Simulation summary

SiH3SiH2SiH2 adsorbed on Ru/Si-terminated CsCl-type RuSi(110) precovered with 6.2 CO per nm² (surface cell area 0.97 nm²) was studied in rev-vdW-DF2, where its shortest Si-Ru distance (adsorbate Si, surface Ru) equals 2.43 Å, its shortest bond from adsorbate Si to surface Si equals 2.74 Å, its shortest H-Ru distance (adsorbate H, surface Ru) equals 1.79 Å, its longest Si–H bond in the adsorbed species equals 1.67 Å and its maximum Si-Si bond length within the adsorbate equals 2.36 Å.